{"compound": "W2C", "space_group": "#162", "system": "Ge_W center", "method": "r2SCAN", "remark": "not checked against measurements", "heat of solution of germanium (references: bulk Ge and bulk W) [eV]": 3.05}